formula & case & functional & remark & result \\
\hline
ferroelectric Pca2_1 Hf₀.₅Zr₀.₅O₂(001) film sandwiched between Pt(110) electrodes under short-circuit conditions & 8 cation planes thick, ordered alloy, fcc Pt strained to fit the film, abrupt single-domain model, polarization counted from cubic fluorite, polarized from bottom to top, with one O vacancy in the outermost layer at the top interface, one per 79 Å², neutral cell & r2SCAN+rVV10 & not checked against measurements; the electrode is strained by up to 5.7%; an electrode reconstructed & post-relaxation distance from the vacant lattice site to the closest Zr 2.09 Å; post-relaxation distance from the vacant lattice site to the closest Pt 2.10 Å; post-relaxation distance from the vacant lattice site to the closest O 1.89 Å; post-relaxation distance from the vacant lattice site to the closest Hf 1.83 Å \\
ferroelectric Pca2_1 Hf₀.₅Zr₀.₅O₂(001) film sandwiched between Rh(110) electrodes under short-circuit conditions & 8 cation planes thick, ordered alloy, fcc Rh strained to fit the film, abrupt single-domain model, polarization counted from cubic fluorite, polarized from bottom to top, with one O moved from the film's outermost layer into the electrode at the bottom interface, one per 79 Å², neutral cell & r2SCAN+rVV10 & not checked against measurements; the moved atom left the layer that it was put in & post-relaxation distance from the vacant lattice site to the closest Zr 2.27 Å; post-relaxation distance from the vacant lattice site to the closest Rh 2.17 Å; post-relaxation distance from the vacant lattice site to the closest O 2.46 Å; post-relaxation distance from the vacant lattice site to the closest Hf 2.39 Å; distance from the moved O to the nearest Rh (after relaxation) 1.89 Å; distance from the moved O to the nearest O (after relaxation) 2.63 Å \\
short-circuited CoSi₂/o-Hf₀.₅Zr₀.₅O₂/CoSi₂ heterostructure (polar Pca2_1 phase, Co-terminated electrodes, all layers (001)-oriented) & 8 cation planes thick, ordered alloy, fluorite-type CoSi2 strained to fit the film, abrupt single-domain model, polarization counted from cubic fluorite, polarized from bottom to top, with one O moved from the film's outermost layer into the electrode at the top interface, one per 53 Å², neutral cell & r2SCAN+rVV10 & not checked against measurements; the electrode is strained by up to 5.1% & post-relaxation distance from the vacant lattice site to the closest Zr 2.12 Å; post-relaxation distance from the vacant lattice site to the closest O 2.40 Å; post-relaxation distance from the vacant lattice site to the closest Hf 1.94 Å; post-relaxation distance from the vacant lattice site to the closest Co 1.61 Å; distance from the moved O to the nearest Si (after relaxation) 1.69 Å; distance from the moved O to the nearest Co (after relaxation) 1.85 Å \\
(001)-oriented polar orthorhombic Hf₀.₅Zr₀.₅O₂ film (space group Pca2_1) between two short-circuited RuAl(110) electrodes & 8 cation planes thick, ordered alloy, CsCl-type RuAl strained to fit the film, abrupt single-domain model, polarization counted from cubic fluorite, polarized from bottom to top, with one O vacancy in the outermost layer at the bottom interface, one per 79 Å², neutral cell & r2SCAN+rVV10 & not checked against measurements & post-relaxation distance from the vacant lattice site to the closest Zr 2.23 Å; post-relaxation distance from the vacant lattice site to the closest Ru 2.17 Å; post-relaxation distance from the vacant lattice site to the closest O 2.22 Å; post-relaxation distance from the vacant lattice site to the closest Hf 2.32 Å; post-relaxation distance from the vacant lattice site to the closest Al 1.88 Å \\